Q: What does r²SCAN, with faces that a learned potential relaxed and DFT didn't give for Ca₆S₈Zr (#225)?
A: The 5 nm particle formation energy from slabs optimized with a machine learning potential rather than DFT is -2.204 eV/atom.

Task: estimate the r²SCAN+rVV10, with faces that a learned potential relaxed and DFT didn't result for BiS₂Sc₄ (#63).
Answer: 5 nm particle formation energy from slabs optimized with a machine learning potential rather than DFT -1.342 eV/atom

Q: What does r²SCAN, with faces that a learned potential relaxed and DFT didn't give for Ni₁₆Si₇Ti₆ G-phase?
A: The 5 nm particle formation energy from slabs optimized with a machine learning potential rather than DFT is -0.484 eV/atom.

Q: What does r²SCAN, with faces that a learned potential relaxed and DFT didn't give for AlLu₃O₆ (#36)?
A: The 5 nm particle formation energy from slabs optimized with a machine learning potential rather than DFT is -3.556 eV/atom.

Q: What does r²SCAN, with faces that a learned potential relaxed and DFT didn't give for GaNi₂O₄ (#227)?
A: The 5 nm particle formation energy from slabs optimized with a machine learning potential rather than DFT is -1.362 eV/atom.

Q: What does r²SCAN, with faces that a learned potential relaxed and DFT didn't give for Fe₂O₁₆P₅ (#13)?
A: The 5 nm particle formation energy from slabs optimized with a machine learning potential rather than DFT is -2.040 eV/atom.

Q: What does r²SCAN, with faces that a learned potential relaxed and DFT didn't give for BiO₆Ru₂ (#162)?
A: The 5 nm particle formation energy from slabs optimized with a machine learning potential rather than DFT is -1.073 eV/atom.

Q: What does r²SCAN+U, with faces that a learned potential relaxed and DFT didn't give for Ca2Ni3O8 (C2/m) (face: (1 0 0))?
A: The 5 nm particle formation energy from slabs optimized with a machine learning potential rather than DFT is -1.476 eV/atom.

Q: What does r²SCAN, with faces that a learned potential relaxed and DFT didn't give for scheelite-type AsGdO₄?
A: The 5 nm particle formation energy from slabs optimized with a machine learning potential rather than DFT is -2.439 eV/atom.

Q: What does r²SCAN, with faces that a learned potential relaxed and DFT didn't give for B₂C₁₈F₁₂O₄ (#14)?
A: The 5 nm particle formation energy from slabs optimized with a machine learning potential rather than DFT is -1.076 eV/atom.

Task: estimate the r²SCAN+rVV10, with faces that a learned potential relaxed and DFT didn't result for ZnSnBi2 (I-42d) (face: (0 0 1)).
Answer: 5 nm particle formation energy from slabs optimized with a machine learning potential rather than DFT 0.207 eV/atom

Q: What does r²SCAN, with faces that a learned potential relaxed and DFT didn't give for V2B (I4/mcm)?
A: The 5 nm particle formation energy from slabs optimized with a machine learning potential rather than DFT is -0.312 eV/atom.

Q: What does r²SCAN, with faces that a learned potential relaxed and DFT didn't give for ringwoodite (Mg₂O₄Si)?
A: The 5 nm particle formation energy from slabs optimized with a machine learning potential rather than DFT is -2.907 eV/atom.

Q: What does r²SCAN, with faces that a learned potential relaxed and DFT didn't give for Ba7Sr5Mo4N16 (P21)?
A: The 5 nm particle formation energy from slabs optimized with a machine learning potential rather than DFT is -0.975 eV/atom.

Q: What does r²SCAN+rVV10, with faces that a learned potential relaxed and DFT didn't give for SrZnOSe (P63mc)?
A: The 5 nm particle formation energy from slabs optimized with a machine learning potential rather than DFT is -1.899 eV/atom.

Task: estimate the r²SCAN, with faces that a learned potential relaxed and DFT didn't result for SrPdGa3 (Cmcm) (face: (0 1 0)).
Answer: 5 nm particle formation energy from slabs optimized with a machine learning potential rather than DFT -0.484 eV/atom

Q: What does r²SCAN, with faces that a learned potential relaxed and DFT didn't give for ordered Mg₀.₁₂₅Cd₀.₈₇₅O (#156)?
A: The 5 nm particle formation energy from slabs optimized with a machine learning potential rather than DFT is -1.241 eV/atom.

Q: What does r²SCAN, with faces that a learned potential relaxed and DFT didn't give for NbO₄Ru (#65)?
A: The 5 nm particle formation energy from slabs optimized with a machine learning potential rather than DFT is -1.902 eV/atom.

Q: What does r²SCAN+U, with faces that a learned potential relaxed and DFT didn't give for AgTaWO6 (R3)?
A: The 5 nm particle formation energy from slabs optimized with a machine learning potential rather than DFT is -2.144 eV/atom.

Task: estimate the r²SCAN, with faces that a learned potential relaxed and DFT didn't result for Ge₂O₆Si (#72) (face: (1 1 -1)).
Answer: 5 nm particle formation energy from slabs optimized with a machine learning potential rather than DFT -1.951 eV/atom

Q: What does r²SCAN, with faces that a learned potential relaxed and DFT didn't give for orthorhombic CoMnSi?
A: The 5 nm particle formation energy from slabs optimized with a machine learning potential rather than DFT is -0.249 eV/atom.

Task: estimate the r²SCAN+U, with faces that a learned potential relaxed and DFT didn't result for Mn₈O₂₉Sr₁₆ (#1).
Answer: 5 nm particle formation energy from slabs optimized with a machine learning potential rather than DFT -2.645 eV/atom

Task: estimate the r²SCAN, with faces that a learned potential relaxed and DFT didn't result for EuAl2Se4 (Cccm).
Answer: 5 nm particle formation energy from slabs optimized with a machine learning potential rather than DFT -1.346 eV/atom

Q: What does r²SCAN, with faces that a learned potential relaxed and DFT didn't give for celestine (SrSO4) (Pnma)?
A: The 5 nm particle formation energy from slabs optimized with a machine learning potential rather than DFT is -2.362 eV/atom.